Simulation summary

shorted thin-film capacitor of wurtzite-structured Al0.67Sc0.33N(0001) with Ti-terminated TiN(111) as top and bottom electrodes, 8 cation planes thick, ordered alloy with zigzag chains of the rarer cation, rock-salt TiN strained to fit the film, abrupt single-domain model, polarized from bottom to top, with one N vacancy in the outermost layer at the bottom interface, one per 55 Å², neutral cell
functional: r2SCAN+rVV10
remark: not checked against measurements; the electrode is strained by up to 5.6%
d(vacancy–nearest Ti) after relaxation: 2.22 Å
d(vacancy–nearest Sc) after relaxation: 2.03 Å
d(vacancy–nearest N) after relaxation: 2.82 Å
d(vacancy–nearest Al) after relaxation: 1.75 Å